DFT results

compound  space group  method  net spin moment [Bohr magnetons per atom]
ilmenite-type MnGeO3  R-3  r²SCAN  0.00